Computed values

| formula | system | functional | remark | mean absolute ¹⁷O quadrupolar coupling constant C_Q over all sites [MHz] | magnitude of the ¹⁷O quadrupole coupling constant C_Q averaged over the 71 atoms with 3 metal nearest neighbors [MHz] | magnitude of the ¹⁷O quadrupole coupling constant C_Q averaged over the 25 atoms with 4 metal nearest neighbors [MHz] |
|---|---|---|---|---|---|---|
| underdense amorphous InGaZnO₄ of density 4.75 g/cm³ | 96 O atoms, pristine structure from quench run 1 | HSE06 on r2SCAN geometries | such values missed their lab check; a learned potential made the glass | 4.43 | 4.95 | 2.97 |